Simulation summary

LAK on r2SCAN geometries predicts that an O atom (bonded to 1 In, 1 Ga and 1 Zn at 1.82 to 2.16 Å) in amorphous 3:1:1 indium-gallium-zinc oxide (pristine, quenched model 5) (remark: such values missed their lab check; a learned potential made the glass; the sign means little, as η is near 1) has a quadrupole coupling C_Q of ¹⁷O of -5.16 MHz. LAK on r2SCAN geometries predicts that a Zn atom (bonded to 4 O; 3.77 Å from the defect) at an O vacancy (charge 0; the missing O was bonded to 3 In; nearest metals In at 2.0 Å, In at 2.3 Å, In at 2.6 Å, Zn at 3.2 Å and Zn at 3.3 Å) in amorphous oxide of In and Zn in the atomic ratio 1:1 (remark: such values missed their lab check; a learned potential made the glass; it may ionize in a larger cell) has a quadrupole coupling C_Q of ⁶⁷Zn of 21.1 MHz. RPBE//rev-vdW-DF2 predicts that Ni(iPr-dad)2 adsorbed on Ni/Si-terminated NiSi(111) precovered with 3.9 CH3 per nm² (1.54 nm² cell, iPr-dad: 1,4-diisopropyl-1,4-diazabutadiene) (remark: the same calculation in rev-vdW-DF2 missed its lab check on clean surfaces) has an adsorption energy (negative if bound) of 0.54 eV. r2SCAN on HSE06 geometries predicts that the yttrium–yttrium complex (Y<sub>Al</sub>–Y<sub>Al</sub>) in sapphire (aluminum(III) oxide) (charge -1, spin 1/2, about C1 symmetry, nucleus: Y with 7 O at 2.08 to 3.05 Å, part of the defect and with the most spin) has a net spin on the atom (in its Voronoi cell) of 0.292 electrons.